Task: estimate the PBE0-D3(BJ)/SMD//B3LYP-D4 result for the aqueous cleavage of the Si-N bond of Si(NH2)F2-N(SiH3)2 (a cluster model of silicon nitride) by OH⁻ with N(CH3)4⁺ (3 further explicit waters, etchant at 1 mol/L, its parts already together, associative path) (remark: this method missed its lab check; ωB97M-V's Si-N barriers are far below those from measured etch rates).
Answer: Gibbs free energy of activation ΔG‡ at 25 °C for the greatest climb from the reactants or any previously reached minimum 66.4 kJ mol⁻¹ and log10 of the pseudo-first-order Eyring rate constant per bond in s⁻¹ at 25 °C and 1 mol/L preassociated etchant 1.2

Task: estimate the rev-vdW-DF2 result for the band of the torsion of CH3 bonded to Si (one mode per cell) at the reacting site after the step SiMe3(NMe2) → SiMe3* + NMe2* on bare GaN(10-10) surface (cell covering 1.0 square nanometres) (remark: the product may have lower forms).
Answer: wave number (harmonic) 315 cm^-1